Compound; Space group; Case; Functional; Remark; Result
TaO₂(100) [P4₂/mnm]/AgScSe₂(101̄0) [P3̄m1] stack; -; -; r2SCAN+rVV10; this method failed a lab check: work of separation; work of separation (WoS) 0.906 J m⁻²
TiTe₂(0001) [P3̄m1]/MgAl₂C₂(0001) [P3̄m1] stack; -; -; r2SCAN+rVV10; -; "shortest interfacial contact distance 2.86 Å; interfacial dipole 1.04 eV"
Pt(111) [Fm3̄m]/TaTe₄(100) [P4/mcc] stack, fit 2; -; -; r2SCAN+rVV10; -; "work of separation (WoS) 1.64 J m⁻²; shortest interfacial contact distance 2.54 Å; ΔΦ (Pt relative to TaTe₄) 0.979 eV"
Al(110) [Fm3̄m]/CuI(110) [F4̄3m] stack; -; -; r2SCAN+rVV10; this method failed a lab check: work of separation; work of separation (WoS) 0.835 J m⁻²
In(110) [I4/mmm] on a BaS(100) [Fm3̄m] substrate; -; -; r2SCAN+rVV10 with HSE06 band edges; this method failed a lab check: a barrier's change between two metals on one substrate; "n-type Schottky barrier 0.833 eV; p-type Schottky barrier 2.23 eV"
Nb₃Sn(110) [Pm3̄n]/TiN(100) [Fm3̄m] stack; -; -; r2SCAN+rVV10; -; "work of separation (WoS) 3.02 J m⁻²; shortest interfacial contact distance 2.04 Å; ΔΦ (Nb₃Sn relative to TiN) 0.862 eV"
ZnP₂(001) [P4₃2₁2]/MgCN₂(011̄2) [R3̄m] stack; -; -; r2SCAN+rVV10; -; "work of separation (WoS) 0.701 J m⁻²; shortest interfacial contact distance 2.17 Å; interfacial dipole 0.929 eV"
NiGe(101) [Pnma]/InSe(0001) [P6̄m2] stack; -; -; r2SCAN+rVV10; this method failed a lab check: work of separation; work of separation (WoS) 0.678 J m⁻²
Ru₃Mn on Al₂O₃; -; -; r²SCAN; a learned potential made the glass; "work function of the separated electrode 4.49 eV; unrelaxed W_sep 1.59 J m⁻²"
AlSb/AlAs0.25Sb0.75 on InP0.75Sb0.25(001); -; -; HSE06 with spin–orbit coupling; -; "ΔE_c (AlAs₀.₂₅Sb₀.₇₅ relative to AlSb) -0.0784 eV; ΔE_v (AlSb relative to AlAs₀.₂₅Sb₀.₇₅) 0.190 eV; theoretical E_g(AlSb) 1.35 eV; theoretical E_g(AlAs₀.₂₅Sb₀.₇₅) 1.47 eV"
Ta₀.₈Ba₀.₂O₂.₂/GaN stack; -; -; r2SCAN with hybrid band edges; a learned potential made the glass; valence band offset (barrier for holes) 1.10 eV
Heusler Co₂FeGa; -; (110) surface plane; r²SCAN; -; workfunction 4.69 eV
Sr₃Ti₂O₇(001) [I4/mmm]/Ge(110) [Fd3̄m] heterostructure, fit 2; -; -; r2SCAN+rVV10 with HSE06 band edges; -; "ΔE_v (Sr₃Ti₂O₇ relative to Ge) -3.39 eV; ΔE_c (Sr₃Ti₂O₇ relative to Ge) -0.612 eV"
Li₂SiS₃; Cmc2₁; -; r²SCAN; -; theoretical E_gap 3.47 eV
Dy₃FeGe₃; C2/m; -; r2SCAN+rVV10; -; first-stage gravimetric Mg uptake capacity 4.8 %
2D heterostructure ZrSeS/MoTeSe; -; -; HSE06 with r2SCAN's spin-orbit shift; -; "theoretical E_g(MoTeSe) 1.59 eV; theoretical E_g(ZrSeS) 1.38 eV"